Simulation summary

| formula | space group | system | method | remark | result |
|---|---|---|---|---|---|
| nickel palladium oxide Ni₂PdO₄ | Cmmm, no. 65 | temp. 300 K | r2SCAN+U | - | median phonon mean free path for heat conduction 50 nm; median speed of heat-carrying phonons 3.3 km s⁻¹; median τ of heat-carrying phonons 14 ps |
| barium scandium aluminum telluride Ba₂ScAlTe₅ | Cmc2₁, no. 36 | - | r2SCAN and r2SCAN+rVV10 | - | static relative permittivity 14.2 |
| thallium lutetium selenide TlLuSe₂ | R3̄m, no. 166 | temp. 300 K | r2SCAN+rVV10 | - | intragrain lattice thermal conductivity along a for a grain size of 100 nm 1.4 W m-1 K-1; b-axis lattice thermal conductivity of a single 100 nm grain 1.4 W m-1 K-1; κL along c in a single 100 nm grain 0.86 W m-1 K-1 |
| Ba₄OI₆ | P6₃mc, no. 186 | - | r2SCAN+rVV10 and r2SCAN | - | maximum TSM electromechanical coupling k² 0.8 %; largest effective transverse piezoelectric coefficient of a clamped film 0.12 C/m2; maximum energy harvesting figure of merit 0.2 GPa |
| Na₂ZnSi₂O₆ | Fdd2, no. 43 | temp. 600 K | r²SCAN | - | phonon frequency below which 50% of the heat is carried 54 cm^-1; phonon frequency below which 90% of the heat is carried 385 cm^-1 |
| Zr₃AlC₂ MAX phase | P6₃/mmc, no. 194 | - | r²SCAN | - | (s11 + s12) at T = 0 K 2.81 1/TPa; S13 at 0 K -0.76 1/TPa; S33 at 0 K 4.23 1/TPa |
| AuAsO₃ | C2/m, no. 12 | temp. 300 K | r²SCAN | - | median phonon mean free path for heat conduction 56 nm; median speed of heat-carrying phonons 3.0 km s⁻¹; median τ of heat-carrying phonons 20 ps |
| CaB₂C₂ | I4/mcm, no. 140 | - | r²SCAN | - | square root of the c-axis mean-square displacement (MSD) of Ca at 298 K 0.074 Å; rms displacement of Ca perpendicular to c at 298 K 0.072 Å; square root of the c-axis mean-square displacement (MSD) of B at 298 K 0.079 Å; rms displacement of B perpendicular to c at 298 K 0.057 Å; square root of the c-axis mean-square displacement (MSD) of C at 298 K 0.094 Å; rms displacement of C perpendicular to c at 298 K 0.055 Å |
| Bi₂SiO₅ (bismuth metasilicate) | C2/c, no. 15 | electrons | r2SCAN + spin-orbit coupling | - | (S²σ/τ)_max at T = 300 K 6.6 ×10¹⁰ W/(m K² s); (S²σ/τ)_max at T = 600 K 9.0 ×10¹⁰ W/(m K² s); (S²σ/τ)_max at T = 900 K 10 ×10¹⁰ W/(m K² s) |
| B1 lithium bromide | - | - | r²SCAN | - | average on-site IFC (Li) 19 N/m; average on-site IFC (Br) 42 N/m |
| magnesium indium gallium sulfide MgInGaS₄ | I4̄, no. 82 | - | r²SCAN | - | 1D u_rms(Mg) at 298 K 0.115 Å; 1D u_rms(In) at 298 K 0.109 Å; 1D u_rms(Ga) at 298 K 0.101 Å; 1D u_rms(S) at 298 K 0.107 Å |
| Ruddlesden-Popper barium orthostannate | - | - | r²SCAN | - | 1D u_rms(Ba) at 298 K 0.081 Å; 1D u_rms(Sn) at 298 K 0.058 Å; 1D u_rms(O) at 298 K 0.095 Å |
| potassium silver neptunium sulfide KAgNpS₃ | Cmcm, no. 63 | - | r2SCAN and HSE06 | - | centre of the most intense infrared absorption band 188 cm^-1; integrated intensity of the strongest infrared absorption band 792 km/mol; summed IR intensity ΣI_IR 1775 km/mol; highest LO frequency of the IR-active modes 293 cm^-1 |
| Y₄O₄S₃ | Amm2, no. 38 | electrons | HSE06 + spin-orbit coupling | - | Seebeck coefficient at 300 K and a carrier concentration of 1e+18 cm⁻³ -488 uV/K; Seebeck coefficient at 300 K and a carrier concentration of 1e+19 cm⁻³ -295 uV/K; Seebeck coefficient at 300 K and a carrier concentration of 1e+20 cm⁻³ -134 uV/K; Seebeck coefficient at 300 K and a carrier concentration of 1e+21 cm⁻³ -34 uV/K |
| ytterbium magnesium iron hydride Yb₄Mg₄Fe₃H₂₂ | P4̄3m, no. 215 | - | r²SCAN | has imaginary modes; without LO-TO splitting | maximum zone-center phonon frequency (no LO-TO splitting) 1888 cm^-1 |
| HfVSi2O7 | C2 | at 300 K | r2SCAN+U | - | median phonon mean free path for heat conduction 59 nm; median speed of heat-carrying phonons 3.4 km s⁻¹; median τ of heat-carrying phonons 15 ps |
| mercury molybdenum oxide Hg₂Mo₂O₇ | P1̄, no. 2 | - | r²SCAN | - | highest LO frequency of the IR-active modes 972 cm^-1 |
| magnesium mercury sulfide MgHgS₂ | Cm, no. 8 | - | r2SCAN + spin-orbit coupling | - | thermopower of the undoped material at 900 K assuming DOS-proportional scattering -813 uV/K |
| perovskite NaCoF₃ | - | - | r2SCAN+U | - | rms displacement of F along the a axis at 298 K 0.112 Å; rms displacement of F along the b axis at 298 K 0.120 Å; square root of the c-axis mean-square displacement (MSD) of F at 298 K 0.114 Å |
| barium rhodium hafnium oxide Ba₃Rh₂HfO₉ | P3̄m1, no. 164 | - | r²SCAN | - | 1D u_rms(Ba) at 298 K 0.073 Å; 1D u_rms(Rh) at 298 K 0.049 Å; 1D u_rms(Hf) at 298 K 0.053 Å; 1D u_rms(O) at 298 K 0.089 Å |
| barium gallium niobium oxide Ba₂GaNbO₆ | Fm3̄m, no. 225 | temp. 300 K | r²SCAN | - | lattice thermal conductivity (kL) 7.2 W m-1 K-1; lattice contribution to thermal conductivity in the isotopically pure limit 7.3 W m-1 K-1; polycrystalline lattice thermal conductivity (100 nm grain size) 5.0 W m-1 K-1; thermal diffusivity of the lattice 2.8 mm²/s; heat capacity at constant volume (Cv) 2.58 MJ/(m³ K); heat-capacity-weighted anharmonic phonon linewidth as a percentage of frequency 2.5 |
| LiSbF4 | P213 | - | r²SCAN | has imaginary modes; without LO-TO splitting | maximum zone-center phonon frequency (no LO-TO splitting) 587 cm^-1 |
| Au3AsS3 | R3c | at 600 K | r²SCAN | - | phonon frequency below which 50% of the heat is carried 32 cm^-1; phonon frequency below which 90% of the heat is carried 120 cm^-1 |
| magnesium mercury cadmium telluride MgHg₂CdTe₄ | I4̄2m, no. 121 | - | r2SCAN+rVV10 and r2SCAN | - | maximum TSM electromechanical coupling k² 0.5 %; largest effective transverse piezoelectric coefficient of a clamped film 0.13 C/m2; maximum energy harvesting figure of merit 0.1 GPa |